Calculated properties

[r2SCAN] hexagonal Ga2CoZr6 [P-62m]: highest phonon frequency = 229 cm-1, mean phonon frequency = 144 cm-1, Debye temperature of the mean phonon frequency = 276 K, widest phonon gap = 0 cm-1, zero point energy = 26.8 meV/atom, isochoric specific heat at 298 K = 0.288 J/(g K)